Computed values

[rev-vdW-DF2] the reaction Pt(Cp)* + O* → Pt(cyclo[CCHCHCHCH])* + OH* on Pt(111) (remark: this method puts whole depositions too far uphill; an adsorbate's ring lies on the surface, and has nearly left its metal): reaction energy with each species adsorbed separately = 0.21 eV
[RPBE//r2SCAN+rVV10] adsorbate-free Al(111), reaction Me* → CH2* + H* (ligand's decomposition on a metal; following CH4 → Me* + H), periodic surface cell, 1.10 nm² (remark: not checked against measurements): net energy change on reaction, ΔE = 1.12 eV
[HSE06-D3(BJ)//r2SCAN+rVV10 with a ωB97M-V cluster correction] otherwise H-covered Ge(110), reaction SnCl3* + H* → SnCl2* + HCl(g) (elimination from an adsorbed fragment; the group's Cl leaves with the other site's H) at two bonded surface atoms (Ge-SnCl3 and Ge-H), 1.36 nm² cell (remark: not checked against measurements; the path's product lies well above the lowest): reaction energy including product desorption = 2.18 eV
[PBE0-D3(BJ) on r2SCAN+rVV10 geometries] hydrogenated amorphous silicon carbide (SiC:H) with 42% H (modelled as Si40C44H60), reaction Si-C + HBr → Si-Br + H-C of one molecule with one Si-C bond, at one 1.88 Å bond picked for a low transition state, with the attacked Si bonded to 3 C and 1 Si, and the leaving C to 2 H and 2 Si at angles of 111°, 111° and 112° to the bond (remark: the same calculation in r2SCAN+rVV10 missed its lab check on reaction energies; the glass is a bond-switching model): reaction energy relative to the gas-phase molecule and the pristine glass (negative = exothermic) = -0.76 eV
[optB88-vdW//rev-vdW-DF2] the reaction Al(CH3)3* → Al(CH3)2* + CH3* on Al-terminated θ-CuAl2(001) precovered with 3.8 (Cp) per nm², 1.83 nm² cell (remark: this method puts whole depositions too far uphill; the surface itself rearranges; an adsorbed state may be short-lived; the search may have missed a lower arrangement of the layer): reaction energy with each species adsorbed separately = 1.10 eV
[RPBE//rev-vdW-DF2] the reaction CH2N* → CH2* + N* on Al-terminated Ni2Al3(10-11) (remark: not checked against measurements): reaction energy with each species adsorbed separately = -1.25 eV
[RPBE//rev-vdW-DF2] the reaction AlBrCl2* → AlCl2* + Br* on Al-terminated D023-ZrAl3(110) (remark: this method puts whole depositions too far uphill): reaction energy with each species adsorbed separately = -0.16 eV
[r2SCAN+rVV10//rev-vdW-DF2] the reaction CH2NH* → CH2N* + H* on Co/Si-terminated CoSi2(110) (remark: not checked against measurements): reaction energy with each species adsorbed separately = 0.34 eV
[ωB97M-V//r2SCAN+rVV10] a-HfO2 with 6.7 OH/nm², reaction O-H* + TaCl5 → O-TaCl4* + HCl (first ligand exchange), periodic surface cell, 1.19 nm² (remark: not checked against measurements; one patch of a glass that a learned potential made): net reaction energy including product desorption, from separated reactants to separated products = -2.28 eV, reaction energy at the most stable site found, from separated reactants to separated products = -2.40 eV, reaction energy excluding product desorption (separated reactants to adsorbed products) = -2.88 eV, desorption energy of the gas-phase product = 0.59 eV
[ωB97M-V//r2SCAN+rVV10] β-ZrF4(100), ligand transfer F* + SiBr4 → Br* + SiFBr3, which hands Br to a top Zr atom (originally bonded to 6 F), 1.54 nm² cell (remark: not checked against measurements; the product has a lower form): reaction energy ΔE = E(separated products) − E(separated reactants) = 0.08 eV, desorption energy of the volatile product = 0.80 eV
[r2SCAN+rVV10] vitreous La2Si2O7, reaction La-O + HBr → La-Br + H-O of one molecule with one La-O bond, a single bond of length 2.41 Å selected for low TS energy, target La bound to 7 O, departing O bound to 1 Si plus 2 La at 97° and 121° from the bond (remark: this method missed its lab check on reaction energies; a learned potential made the glass; other bonds change too; the search is unsure in glasses with a metal; the molecule falls apart with no barrier; the attacked bond doesn't fully break): reaction energy relative to the gas-phase molecule and the pristine glass (negative = exothermic) = -1.42 eV
[RPBE//r2SCAN+rVV10] otherwise H-terminated AlN(0001), reaction C2H5* + H* → C2H6(g) (recombinative desorption) at two neighbouring top atoms (Al-C2H5 and Al-H), 0.75 ML H coverage, 1.00 nm² surface cell (remark: not checked against measurements): reaction energy including product desorption = 1.64 eV
[rev-vdW-DF2 on r2SCAN+rVV10 geometries] amorphous Si4O5N2, reaction Si-N + H2 → Si-H + H-N of one molecule with one Si-N bond, at one 1.74 Å bond picked as typical, with the attacked Si bonded to 2 O and 2 N, and the leaving N to 3 Si at angles of 115° and 126° to the bond (remark: the same calculation in r2SCAN+rVV10 missed its lab check on reaction energies; a learned potential made the glass): reaction energy relative to the gas-phase molecule and the pristine glass (negative = exothermic) = 0.87 eV
[rev-vdW-DF2] reaction ZrCpCl3* + H* → ZrCpCl2* + HCl* on Si-terminated ZrSi2(021) (axes c < a < b) (remark: this method puts whole depositions too far uphill): reaction energy with each species adsorbed separately = 0.96 eV
[HSE06-D3(BJ)//r2SCAN+rVV10] LiF(100), ligand transfer F* + HCOOH → HCOO* + HF, which hands HCOO to a top Li atom (originally bonded to 5 F), 1.18 nm² cell (remark: not checked against measurements; the ligand ends on another atom): reaction energy ΔE = E(separated products) − E(separated reactants) = 0.49 eV
[RPBE//r2SCAN+rVV10] otherwise H-terminated diamond(111), reaction NH2* → NH* + H* (decomposition of an adsorbed fragment; the group's H moves to a surface C atom that is two bonds from its site) at two neighbouring top atoms (C-NH2 and bare C), slab area 0.88 nm² per cell (remark: not checked against measurements): ΔE_rxn (product minus reactant energy) = 0.05 eV
[r2SCAN on r2SCAN+rVV10 geometries] vitreous GeSe2, reaction Ge-Se + HF → Ge-F + H-Se of one molecule with one Ge-Se bond, lowest value found among bonds of this type (remark: the same calculation in r2SCAN+rVV10 missed its lab check on reaction energies; a learned potential made the glass): reaction energy relative to the gas-phase molecule and the pristine glass (negative = exothermic) = -0.19 eV
[r2SCAN+rVV10] (2×1) Si0.5Ge0.5(100) with one hydrogen atom chemisorbed on each atom of the surface dimers, etch step F2(g) → 2 F (together on its neighbour Si), with the surface's Si-Si and Si-Ge parted, and Si-Ge formed (the first reaction of F2 near the Si-Si back bond of (*Ge)(*GeH)(*Si)SiH), near the site: one Si that starts bonded to Si at 2.36, Si at 2.36, Si at 2.39 and Ge at 2.41 Å, 1.22 nm² cell (remark: not checked against measurements; one random arrangement of the alloy): product energy minus the sum of the isolated reactant energies = -6.00 eV
[PBE0-D3(BJ) on r2SCAN+rVV10 geometries] vitreous InGaZnO4, reaction Zn-O + H2 → Zn-H + H-O of one molecule with one Zn-O bond, single typical site, bond length 2.05 Å, first shell of target Zn: 5 O, of leaving O: 2 In and 2 Zn, angles to the bond at O: 94°, 101°, 118° (remark: the same calculation in r2SCAN+rVV10 missed its lab check on reaction energies; a learned potential made the glass; other bonds change too; the search is unsure in glasses with a metal; reducing the cations instead may be far more favourable): reaction energy relative to the gas-phase molecule and the pristine glass (negative = exothermic) = 1.23 eV
[rev-vdW-DF2 on r2SCAN+rVV10 geometries] Si52N56H16 model of Si-rich a-SiN:H with 13% hydrogen content, reaction Si-Si + HCl → Si-Cl + H-Si of one molecule with one Si-Si bond, one bond (d = 2.6 Å) picked for its low-lying product, attacked Si with 2 N and 2 Si neighbours, leaving Si with 1 N and 3 Si neighbours at 109°, 112°, 126° to the bond (remark: the same calculation in r2SCAN+rVV10 missed its lab check on reaction energies; the glass is a bond-switching model; the molecule splits at another bond first): reaction energy relative to the gas-phase molecule and the pristine glass (negative = exothermic) = -0.77 eV
[r2SCAN on r2SCAN+rVV10 geometries] amorphous As2Se3, reaction As-Se + HCl → As-Cl + H-Se of one molecule with one As-Se bond, at one 2.4 Å bond picked as typical, with the attacked As bonded to 3 Se, and the leaving Se to 1 Se and 1 As at an angle of 97° to the bond (remark: the same calculation in r2SCAN+rVV10 missed its lab check on reaction energies; a learned potential made the glass; includes a lasting rearrangement of the glass): reaction energy relative to the gas-phase molecule and the pristine glass (negative = exothermic) = 0.58 eV
[optB88-vdW//rev-vdW-DF2] elementary step Ni(CH2CHCH2)2* → Ni(CH2CHCH2)* + CH2CHCH2* on Ni-terminated δ-phase Ni2Si(100) (b < a < c setting) (remark: this method puts whole depositions too far uphill): reaction energy with each species adsorbed separately = -0.33 eV
[rev-vdW-DF2] surface step Al(acac)(CH3)* → Al(CH3)* + acac* on NiAl(100), Al-terminated slab, acac: acetylacetonate (remark: this method puts whole depositions too far uphill): reaction energy with each species adsorbed separately = 0.06 eV
[rev-vdW-DF2//r2SCAN+rVV10] CuCl(110), ligand transfer Cl* + Hacnac → acnac* + HCl (acnac = 4-iminopent-2-en-2-olate), which hands acnac to a top Cu atom (originally bonded to 3 Cl), 1.60 nm^2 surface supercell (remark: not checked against measurements; the product has a lower form; the whole slab distorted, so it may not be the real surface): reaction energy ΔE = E(separated products) − E(separated reactants) = 1.32 eV